Task: estimate the r2SCAN result for CuNbS3 (Pnma).
Answer: stiffness coefficient c44 20.4 GPa, stiffness coefficient c55 33.5 GPa and stiffness coefficient c66 22.4 GPa

Q: What does r2SCAN give for Y₂CrC₂ (C2/m, monoclinic)?
A: The stiffness coefficient c46 is -9.6 GPa.

Task: estimate the r2SCAN+rVV10 result for vacancy-ordered double perovskite Cs₂TeCl₆ (Fm3̄m, cubic).
Answer: stiffness coefficient c11 24.3 GPa, stiffness coefficient c12 11.5 GPa and stiffness coefficient c44 11.0 GPa

Task: estimate the r2SCAN result for Ca3Ag4Al4 (I-43m).
Answer: stiffness coefficient c11 99.5 GPa, stiffness coefficient c12 42.4 GPa and stiffness coefficient c44 12.2 GPa

Task: estimate the r2SCAN+U result for Cu₂MnSbO₄ (P3̄m1, trigonal) (remark: elastically unstable).
Answer: stiffness coefficient c11 95.2 GPa, stiffness coefficient c12 93.9 GPa, stiffness coefficient c13 111 GPa, stiffness coefficient c33 301 GPa, stiffness coefficient c44 14.8 GPa and stiffness coefficient c14 8.2 GPa

Q: What does r2SCAN+rVV10 give for Au₂SeBr₃ (P1̄, triclinic)?
A: The stiffness coefficient c24 is 0.1 GPa, the stiffness coefficient c25 is -2.7 GPa, the stiffness coefficient c26 is -2.2 GPa, the stiffness coefficient c34 is 7.7 GPa, the stiffness coefficient c35 is -4.7 GPa and the stiffness coefficient c36 is -3.5 GPa.

Q: What does r2SCAN give for MgAl₂Si₆O₁₆ (P1, triclinic)?
A: The stiffness coefficient c11 is 112 GPa, the stiffness coefficient c12 is 26.3 GPa, the stiffness coefficient c13 is 30.4 GPa, the stiffness coefficient c22 is 93.8 GPa, the stiffness coefficient c23 is 16.7 GPa and the stiffness coefficient c33 is 66.8 GPa.

Task: estimate the r2SCAN result for LaCoN₃ (P1̄, triclinic).
Answer: stiffness coefficient c44 32.8 GPa, stiffness coefficient c55 26.6 GPa, stiffness coefficient c66 33.3 GPa, stiffness coefficient c14 16.4 GPa, stiffness coefficient c15 4.1 GPa and stiffness coefficient c16 -2.9 GPa